Simulation summary

In substituting for Ta in Ta (Im-3m) (1 in 32) was studied in GGA-PBE (remark: doubtful), where its energy of substitution equals 0.49 eV. Within DFT-LDA, a (010)-oriented film of ordered Ni₂Ge₀.₅Si₀.₅ (film thickness ~10 Å, plane indexed on the ordered lattice, Sn replacing the outermost Ge atoms) is found to have a mean density of states in a window of roughly ±0.2 eV centred on EF of 0.627 states/eV per atom. Within r²SCAN, a (100)-oriented BaFe₂PAs surface (I4mm, no. 107) (7.7-Å-thick slab) (remark: doubtful: it includes the strain energy of another functional's geometry) is found to have a surface energy γ of 1.51 J/m2. Within PET-OMat-S (machine-learned potential), a (112̄0)-oriented SnGeSi surface (P3m1, no. 156) (hydrogen-terminated film, 6.2 Å thick) is found to have a surface energy referenced to the bulk and molecular H₂ of 0.173 J/m2. The (001) surface of bcc Fe (Im-3m) (8.5 Å film) was studied in GGA-PBE, where its net magnetization equals 2.64 μB/atom. Within PBE+D3(BJ), HfSTe (P3m1, no. 156) is found to have a lattice constant a of 3.742 Å, a lattice parameter c of 18.69 Å, a volumetric mass density of 7.436 g/cc, a ⟨dNN⟩ of 2.650 Å and a mean layer spacing of 6.229 Å. Sn_Al in In₂GaAlO₆ (P6̄m2, no. 187) (1 of 4 replaced) was studied in GGA-PBE, where its lattice constant a equals 3.368 Å, its lattice parameter c equals 12.24 Å, its doped-site bond distance d_avg, averaged over the 5 nearest neighbours equals 2.065 Å and its ΔV_atom/V_atom equals 3.380 %. Sn_Al in PtCuAl₄ (I422, no. 97) (1 of 16 replaced) was studied in PET-OMAD-S (machine-learned potential), where its energy of substitution equals 0.50 eV. Within GGA-PBEsol, Si_N (next to 4 Ga) in Ga₂AlN₂As (P3m1, no. 156) (1 of 8 replaced) is found to have a lattice constant a of 3.465 Å, a lattice parameter c of 8.866 Å, a doped-site bond distance d_avg, averaged over the 4 nearest neighbours of 2.267 Å and a ΔV_atom/V_atom of 5.785 %. The (0001) surface of HfSn2 (P6222) (10.3 Å film) was studied in GGA-PBEsol, where its workfunction equals 4.06 eV. Within GGA-PBE, a (112̄0)-oriented CoNiSi₄ surface (R3̄m, no. 166) (3.8-Å-thick slab) is found to have a workfunction of 4.71 eV. Within GGA-PBE, neutral Va_O (site 1 of 2) in HfZrSi₂O₈ (I4̄m2, no. 119) (36-atom host supercell, chemical potentials taken from the elemental phases) (remark: doubtful) is found to have a defect formation enthalpy ΔHf of 5.50 eV. When MgO (Fm-3m) is measured, the ionisation energy is 9.1 eV (UPS). a (0001)-oriented h-MgO surface (12.7-Å-thick slab) was studied in r²SCAN, where its E_vac − E_VBM equals 5.78 eV. Within DFT-LDA, neutral Laᵢ in ordered LaCl₁.₅I₁.₅ (Amm2, no. 38) (supercell of 24 atoms) is found to have a total spin magnetic moment of the cell of 1 Bohr magnetons and a largest on-site spin moment of 0.144 Bohr magnetons. Within PBE+D3, CuSn₄ (Ccce, no. 68) is found to have a mean density of states in a window of roughly ±0.2 eV centred on EF of 0.427 states/eV per atom. Within r²SCAN, the (101) surface of HfO2 (P42/nmc) (11.9 Å film) (remark: doubtful: it includes the strain energy of another functional's geometry) is found to have a surface energy γ of 1.43 J/m2.